DFT results

We ran DFT (r2SCAN) on CdAl4Sb4Te (space group R3m) (elements: Al and Cd) and found that its ΔE for the lowest-energy Al↔Cd site swap is 0.22 eV.